When a (110) slab of cubic HfNF (F-43m) (film thickness 5.4 Å) is calculated with AM05 (remark: doubtful: it includes the strain energy of another functional's geometry), the surface energy is 1.29 J/m².